According to DFT (r2SCAN), gray antimony (Sb) (-1% biaxial strain in the (0001) plane) has a free-carrier plasma energy averaged over all directions of 2.274 eV, an unscreened plasma energy in the basal plane of 2.513 eV, a c-axis unscreened plasma energy of 1.696 eV, a direction-averaged resistivity scaling figure of merit (ρ0λ) of 83.14 10⁻¹⁶ Ω m², a (ρλ)_ab of 71.72 10⁻¹⁶ Ω m² and a ρ0λ along c of 122.0 10⁻¹⁶ Ω m².